With ωB97X-D3(BJ), we obtain for an intermediate of the gas-phase ligand exchange Al(CH3CH(CH3)O)(CH3)2 + BH3 → AlH(CH3CH(CH3)O)(CH3) + BH2CH3 (singlet, both breaking and forming bonds present) an entropy at 298 K and 1 bar relative to the separated reactants of -179.5 J/(mol K), a Al-B distance (additional bond between the two reactants) of 2.17 Å, a Al-B Mayer bond order (additional bond between the two reactants) of 0.34 and a total Hirshfeld charge on the first reactant's atoms of 0.22 e.
Calculations on the Ni(PF3)3···NH3 precursor complex on the gas-phase oxidative-addition pathway to NiH(NH2)(PF3)3 (spin multiplicity 1) with ωB97X-D3(BJ) yield an entropy at 298 K and 1 bar relative to the separated reactants of -148.7 J/(mol K) and a total Hirshfeld charge on the first reactant's atoms of -0.26 e.
Calculations on the product complex of the gas-phase abstraction Ru(CH2CHCHCH2)(PhEt) + OH → Ru(cyclo[C(CHCH3)CHCHCHCHCH])(CH2CHCHCH2) + H2O (doublet; PhEt: ethylbenzene) with ωB97X-D3(BJ) yield an entropy at 298 K and 1 bar relative to the separated reactants of -109.5 J/(mol K), a total Hirshfeld charge on the first reactant's atoms of 0.17 e and a net spin population on the first reactant's atoms of 1.00.
Calculations on the reactant complex of the gas-phase protolysis BCl3 + CH3OH → BCl2OCH3 + HCl (singlet) with ωB97X-D3(BJ) yield an entropy at 298 K and 1 bar relative to the separated reactants of -153.5 J/(mol K) and a total Hirshfeld charge on the first reactant's atoms of -0.37 e.
With ωB97X-D3(BJ), we obtain for the reactant complex of the gas-phase reaction CH3CH2OH + Si(OH)(OSiH3)3 → H2O + Si(OSiH3)3(OCH2CH3) (singlet; second reactant: a molecular model of a lone silanol; surface modeled: silica) an entropy at 298 K and 1 bar relative to the separated reactants of -176.3 J/(mol K) and a total Hirshfeld charge on the first reactant's atoms of 0.12 e.
With ωB97X-D3(BJ), we obtain for the reactant complex of the gas-phase reaction HN(CH3)2 + cyclo[OSiH2OSiH2] → CH3N(CH3)SiH2OSiH2OH (singlet; second reactant: a molecular model of a siloxane ring of two Si; surface modeled: silica) an entropy at 298 K and 1 bar relative to the separated reactants of -156.0 J/(mol K) and a total Hirshfeld charge on the first reactant's atoms of 0.31 e.
Calculations on the Ru(CH2CHCHCH2)(CO)2···Si2H6 precursor complex on the gas-phase oxidative-addition pathway to Ru(CH2CHCHCH2)(SiH3)2(CO)2 (spin multiplicity 1) with ωB97X-D3(BJ) yield an entropy at 298 K and 1 bar relative to the separated reactants of -175.2 J/(mol K), a Ru-H distance (additional bond between the two reactants) of 1.64 Å, a Ru-H Mayer bond order (additional bond between the two reactants) of 0.56 and a total Hirshfeld charge on the first reactant's atoms of 0.17 e.
Calculations on the reactant complex of the gas-phase reaction HfCpCl3 + SiH(NH2)3 → HfHCpCl2 + SiCl(NH2)3 (singlet; second reactant: a molecular model of a hydride on nitride; surface modeled: silicon nitride) with ωB97X-D3(BJ) yield an entropy at 298 K and 1 bar relative to the separated reactants of -209.7 J/(mol K), a Hf-Si distance (additional bond between the two reactants) of 2.98 Å, a Hf-Si Mayer bond order (additional bond between the two reactants) of 0.24, a Hf-N distance (additional bond between the two reactants) of 2.36 Å, a Hf-N Mayer bond order (additional bond between the two reactants) of 0.42 and a total Hirshfeld charge on the first reactant's atoms of -0.25 e.
With ωB97X-D3(BJ), we obtain for the reactant complex of the gas-phase reaction MoCl5 + Si(OOH)(OSiH3)3 → Mo(OOSi(OSiH3)3)Cl4 + HCl (doublet; second reactant: a molecular model of a hydroperoxide; surface modeled: silica) an entropy at 298 K and 1 bar relative to the separated reactants of -218.4 J/(mol K), a Mo-O distance (additional bond between the two reactants) of 2.26 Å, a Mo-O Mayer bond order (additional bond between the two reactants) of 0.24, a total Hirshfeld charge on the first reactant's atoms of -0.01 e and a net spin population on the first reactant's atoms of 0.98.
Calculations on the precursor complex for the gas-phase MoOCl4 + SiCl2 → MoO(SiCl3)Cl3 insertion (spin multiplicity 1) with ωB97X-D3(BJ) yield an entropy at 298 K and 1 bar relative to the separated reactants of -162.2 J/(mol K), a Mo-Cl distance (additional bond between the two reactants) of 2.75 Å, a Mo-Cl Mayer bond order (additional bond between the two reactants) of 0.43 and a total Hirshfeld charge on the first reactant's atoms of 0.13 e.
Calculations on the product complex of the gas-phase protolysis MoF6 + H2O2 → Mo(OOH)F5 + HF (singlet) with ωB97X-D3(BJ) yield an entropy at 298 K and 1 bar relative to the separated reactants of -145.4 J/(mol K) and a total Hirshfeld charge on the first reactant's atoms of -0.16 e.
Calculations on the reactant adduct of the vapor-phase abstraction step Al(CH3)3 + OH → Al(CH2)(CH3)2 + H2O (S = 1/2) with ωB97X-D3(BJ) yield an entropy at 298 K and 1 bar relative to the separated reactants of -114.5 J/(mol K), a Al-O distance (additional bond between the two reactants) of 1.72 Å, a Al-O Mayer bond order (additional bond between the two reactants) of 1.16, a total Hirshfeld charge on the first reactant's atoms of 0.27 e and a net spin population on the first reactant's atoms of 0.97.
Calculations on the precursor complex for the gas-phase Al(CH3)2Cl + SiF2 → Al(SiF2CH3)(CH3)Cl insertion (spin multiplicity 1) with ωB97X-D3(BJ) yield an entropy at 298 K and 1 bar relative to the separated reactants of -167.8 J/(mol K), a Al-F distance (additional bond between the two reactants) of 1.87 Å, a Al-F Mayer bond order (additional bond between the two reactants) of 0.50, a Cl-Si distance (additional bond between the two reactants) of 2.40 Å, a Cl-Si Mayer bond order (additional bond between the two reactants) of 0.61 and a total Hirshfeld charge on the first reactant's atoms of 0.03 e.
Calculations on the reactant complex of the gas-phase oxidative addition Ir(C2H4)(acac) + HCl → IrH(C2H4)(acac)Cl (singlet; acac: acetylacetonate) with ωB97X-D3(BJ) yield an entropy at 298 K and 1 bar relative to the separated reactants of -143.6 J/(mol K) and a total Hirshfeld charge on the first reactant's atoms of -0.23 e.
With ωB97X-D3(BJ), we obtain for the pre-reactive complex in the gas-phase reaction of NbF5 with CH3CH(CH3)OH forming Nb(CH3CH(CH3)O)F4 and HF (spin multiplicity 1) an entropy at 298 K and 1 bar relative to the separated reactants of -161.7 J/(mol K) and a total Hirshfeld charge on the first reactant's atoms of -0.25 e.
With ωB97X-D3(BJ), we obtain for an intermediate formed when GaF3 undergoes gas-phase ligand exchange with AlH3 to yield GaHF2 and AlH2F (singlet, both breaking and forming bonds present) an entropy at 298 K and 1 bar relative to the separated reactants of -137.0 J/(mol K), a Ga-Al distance (additional bond between the two reactants) of 2.72 Å, a Ga-Al Mayer bond order (additional bond between the two reactants) of 0.18 and a total Hirshfeld charge on the first reactant's atoms of -0.13 e.
Calculations on an intermediate formed when WOF4 undergoes gas-phase ligand exchange with AlH(CH3)2 to yield WH(O)F3 and Al(CH3)2F (singlet, both breaking and forming bonds present) with ωB97X-D3(BJ) (ωB97X-V for some structures) yield an entropy at 298 K and 1 bar relative to the separated reactants of -169.0 J/(mol K).
Calculations on the reactant complex of the gas-phase oxidative addition MoCp2 + SiH2Cl2 → MoH(SiHCl2)Cp2 (spin multiplicity 3) with ωB97X-D3(BJ) yield an entropy at 298 K and 1 bar relative to the separated reactants of -143.7 J/(mol K), a total Hirshfeld charge on the first reactant's atoms of -0.02 e and a net spin population on the first reactant's atoms of 1.98.
With ωB97X-D3(BJ), we obtain for the reactant complex of the gas-phase ligand exchange Al(CH3CH(CH3)O)(CH3)2 + SiH2Cl2 → Al(CH3)2Cl + SiH2ClOCH(CH3)2 (spin multiplicity 1) an entropy at 298 K and 1 bar relative to the separated reactants of -209.1 J/(mol K), a Al-Si distance (additional bond between the two reactants) of 2.74 Å, a Al-Si Mayer bond order (additional bond between the two reactants) of 0.17, a Al-H distance (additional bond between the two reactants) of 1.68 Å, a Al-H Mayer bond order (additional bond between the two reactants) of 0.50 and a total Hirshfeld charge on the first reactant's atoms of 0.12 e.
With ωB97X-D3(BJ), we obtain for an intermediate in the addition MoO2I2(g) + HCHO(g) → Mo(HCOO)(OH)I2(g) (singlet, whose only reacting bonds are the old H-C and the new C-O) an entropy at 298 K and 1 bar relative to the separated reactants of -170.1 J/(mol K), a Mo-O distance (additional bond between the two reactants) of 1.97 Å, a Mo-O Mayer bond order (additional bond between the two reactants) of 0.89 and a total Hirshfeld charge on the first reactant's atoms of 0.11 e.
With ωB97X-D3(BJ), we obtain for the reactant complex of the gas-phase reaction HfCp2Cl2 + SiH(OSiH3)3 → HfHCp2Cl + SiCl(OSiH3)3 (singlet; second reactant: a molecular model of a hydride; surface modeled: silica) an entropy at 298 K and 1 bar relative to the separated reactants of -176.8 J/(mol K) and a total Hirshfeld charge on the first reactant's atoms of 0.12 e.
With ωB97X-D3(BJ), we obtain for the product complex of the gas-phase reaction Hf(CH3O)3Cp + C6H5OH → Hf(OC6H5)(CH3O)2Cp + CH3OH (singlet; second reactant: a molecular model of a phenolic hydroxyl; surface modeled: an oxidised carbon mask, or a resist) an entropy at 298 K and 1 bar relative to the separated reactants of -214.8 J/(mol K) and a total Hirshfeld charge on the first reactant's atoms of 0.13 e.
With ωB97X-D3(BJ), we obtain for an intermediate formed when RhF6 undergoes gas-phase ligand exchange with SiH2Cl2 to yield RhClF5 and SiH2ClF (quartet, whose only reacting bonds are the old Rh-F and the new Si-F, off the path) an entropy at 298 K and 1 bar relative to the separated reactants of -113.5 J/(mol K), a total Hirshfeld charge on the first reactant's atoms of -0.25 e and a net spin population on the first reactant's atoms of 2.00.
With ωB97X-D3(BJ), we obtain for the gas-phase adduct of HfCl4 with CH3OH preceding protonolysis to Hf(CH3O)Cl3 and HCl (spin multiplicity 1) an entropy at 298 K and 1 bar relative to the separated reactants of -138.4 J/(mol K) and a total Hirshfeld charge on the first reactant's atoms of -0.24 e.